HSE06 ΔSCF on r2SCAN geometries run on anatase TiO2 in I41/amd, Bi on Ti's site, charge -1, atom: Bi with 6 O at 2.17 to 2.30 Å, part of the defect (remark: such values missed their lab check, which had only other elements; the frozen core may make Bi's shifts too large) finished: Bi 4f core-level binding energy shift relative to substitutional Bi on the Ti site in charge state +1 = -1.26 eV